Calculations on a 3-atom Ta cluster on TiN(111), with a full layer of NH in the places of the next N (lowest form found, including any reaction with the surface) with r²SCAN+rVV10 (remark: it reacts with the surface, and a lower structure may well be missing; an idealized termination) yield a total Bader charge of the cluster of 6.27 e, a cluster net spin magnetic moment from Hirshfeld analysis of 0.0 μ_B and a cluster–substrate binding energy excluding the relaxation of the detached cluster (positive = bound) of 20.59 eV.